Computed values

SevenNet-0 (machine-learned potential) run on Al2LaCsGe2 [Pmm2], +2.4% equibiaxial strain in (001) finished: strain energy Es = 5.577 meV atom⁻¹, mean in-plane stress (negative in compression) = 1.310 GPa
r2SCAN run on Fe2TaTi [Fm-3m] (remark: doubtful) finished: net magnetization = 0.27 μB per atom
PBE run on CoAgBi4 [P21/c] finished: V/N = 26.4 Å3/atom
MACE-MPA-0 (machine-learned potential) run on LaZn2SbO6 [R-3] finished: lowest Γ-point phonon frequency excluding acoustic modes (imaginary reported as negative) = 77.23 cm-1
LDA run on WMo3S12 [Pm] (remark: doubtful: it includes the strain energy of another functional's geometry) finished: ΔEf = -0.39 eV/atom
LDA run on Fe2GeSi [P-6m2] (remark: doubtful: it includes the strain energy of another functional's geometry) finished: ΔEf = -0.37 eV/atom
PBE run on MoGeSi [I4mm], +2% biaxial strain in the (001) plane, other dimensions held finished: strain energy Es = 15.35 meV atom⁻¹, mean in-plane stress (negative in compression) = 8.138 GPa
SevenNet-l3i5+D3(BJ) (machine-learned potential) run on Ga2SiO5 [Pnnm] finished: bulk modulus = 128 GPa
LDA run on SnPb4Se5 [I4/mmm], -0.8% equibiaxial strain in (001) finished: V/N = 27.4 Å3/atom
PBE+D3(BJ) run on CdPbSSe [P-6m2], P = 1.5 GPa finished: calculated E_gap = 0.00 eV
WC run on NbTaO4 [Cmmm], P = 20 GPa finished: N(E) within ~0.2 eV of EF = 0.431 states/eV per atom
MACE-MPA-0 (machine-learned potential) run on Ni4Ti3Al [Im-3m] finished: ΔEf = -0.41 eV/atom
optB88-vdW run on TiZrBa2O6 [Fm-3m] finished: calculated smallest valence-to-conduction band gap at the same k-point = 2.385 eV
PBE+D3(BJ) run on TaHfSe4 [P2/m] finished: N(E) within ~0.2 eV of EF = 0.344 states/eV per atom, GH = 32.66 GPa, E_VRH = 77.94 GPa
optB88-vdW run on Mn2SeTe [P-6m2] (remark: doubtful) finished: N(E) within ~0.2 eV of EF = 0.116 states/eV per atom
vdW-DF-cx run on alpha-HgI2 [P42/nmc], +1.2% biaxial strain in the (001) plane (remark: doubtful: it relaxed to a cell whose proportions differ from the given one's by over 8%) finished: strain energy Es = 0.562 meV atom⁻¹, mean in-plane stress (negative in compression) = 0.178 GPa
r2SCAN run on zirconium carbosulfide MAX phase [P6_3/mmc] finished: ΔEf = -1.59 eV/atom
PBE+U run on Ba3MnO5 [I4/mcm] finished: ΔEf = -2.66 eV/atom
PBEsol run on Co4HfZrSi4 [C2/m], -2.4% biaxial strain in the (001) plane finished: V/N = 12.8 Å3/atom
r2SCAN run on GaScN2 [P4/mmm], P = 12 GPa (remark: doubtful: the gap is so narrow that the bands may be crossed or inverted) finished: calculated smallest valence-to-conduction band gap at the same k-point = 0.896 eV
PBEsol run on InSc7N8 [P2/m] finished: mh* (harmonic average over directions) = 0.422 m0
PBE+D3(BJ) run on Bi3SbSeTe5 [Pm], uniaxial strain ε = -2.4% along [100] (remark: doubtful: the gap is so narrow that the bands may be inverted) finished: mh* (harmonic average over directions) = 0.096 m0
PBE+U run on H2CoSeO5 [C2/c] finished: net magnetization = 0.33 μB per atom
PBEsol run on FeB2 [Pnma], +2% biaxial strain in the (010) plane (remark: without LO-TO splitting) finished: highest phonon wavenumber at q = 0 (without LO–TO splitting) = 943 cm-1